[transition-state theory on r2SCAN+rVV10] bare Mo(110) surface, MoCl5 adsorbed on a full inhibitor layer of 1,2,4-triazole (bound by triazole → C2H3N3*; 2.6 per nm²), less one molecule per cell,, 1.54 nm² surface unit cell, gas-phase pressure of 10 Pa (remark: not checked against measurements; with estimated vibrations): log10(equilibrium coverage) of the molecularly adsorbed species at 400 °C, as a fraction of sites and with reactions neglected = 0.0
[transition-state theory on rev-vdW-DF2//r2SCAN+rVV10] bare (100) face of TiN, (2,4-dimethylpentadienyl)(ethylcyclopentadienyl)ruthenium adsorbed on a full inhibitor layer of 3-hexyne (bound by hexyne → C6H9* + ½ H2; 2.8 per nm²), 1.78 nm² surface unit cell, gas-phase pressure of 10 Pa (remark: not checked against measurements; with estimated vibrations): log10(equilibrium coverage) of the molecularly adsorbed species at 250 °C, as a fraction of sites and with reactions neglected = -8.7
[transition-state theory on rev-vdW-DF2//r2SCAN+rVV10] SiOCH, modeled as methylated amorphous SiO2 with 2.8 Si-CH3 and 1.4 OH per nm², H2 adsorbed on a full inhibitor layer of acetic acid (bound by AcOH + OH* → C2H3O2* + H2O; 0.7 per nm²), 1.45 nm² surface unit cell, gas-phase pressure of 10 Pa (remark: r2SCAN+rVV10 missed its lab check on layers' densities and losses; one patch of a glass that a learned potential made; the slab may have a lower form): log10(equilibrium coverage) of the molecularly adsorbed species at 250 °C, as a fraction of sites and with reactions neglected = -7.3
[transition-state theory on optB88-vdW//r2SCAN+rVV10] bare Ru(0001), WF6 adsorbed, 1.01 nm² cell, gas at 10 Pa (remark: not checked against measurements): log10(equilibrium coverage) of the molecularly adsorbed species at 250 °C, as a fraction of sites and with reactions neglected = -6.6
[transition-state theory on rev-vdW-DF2//r2SCAN+rVV10] bare W(110) surface, MoCl5 adsorbed on a full inhibitor layer of bis(dimethylamino)dimethylsilane (bound by SiMe2(NMe2)2 → SiC4H12N* + C2H6N*; 1.3 per nm²), less one molecule per cell,, 1.48 nm² surface unit cell, gas-phase pressure of 10 Pa (remark: not checked against measurements; with estimated vibrations): log10(equilibrium coverage) of the molecularly adsorbed species at 400 °C, as a fraction of sites and with reactions neglected = 0.0
[transition-state theory on ωB97M-V//r2SCAN+rVV10] amorphous Al2O3 with 7.2 OH per nm², (tert-butyl)(dimethylamino)dimethylsilane adsorbed, 1.11 nm² cell, gas at 10 Pa (remark: not checked against measurements; one patch of a glass that a learned potential made; the slab has a lower form): log10(equilibrium coverage) of the molecularly adsorbed species at 250 °C, as a fraction of sites and with reactions neglected = -5.2
[transition-state theory on ωB97M-V//r2SCAN+rVV10] Si(100)-(2×1) surface with one OH and one H per dimer and all OH groups aligned on one side of the row, bis(ethylcyclopentadienyl)ruthenium adsorbed on a full inhibitor layer of (dimethylamino)trimethylsilane (bound by SiMe3(NMe2) + H* → SiC3H9* + C2H7N; 3.4 per nm²), 1.18 nm² surface unit cell, gas-phase pressure of 10 Pa (remark: not checked against measurements; crowded by its periodic images; with estimated vibrations): log10(equilibrium coverage) of the molecularly adsorbed species at 250 °C, as a fraction of sites and with reactions neglected = -7.8
[transition-state theory on rev-vdW-DF2//r2SCAN+rVV10] amorphous Si3N4 with 4.3 NH2 and 4.3 NH per nm², (tert-butyl)phosphine adsorbed, 1.16 nm² cell, gas at 10 Pa (remark: not checked against measurements; one patch of a glass that a learned potential made; the slab has a lower form): log10(equilibrium coverage) of the molecularly adsorbed species at 250 °C, as a fraction of sites and with reactions neglected = -8.4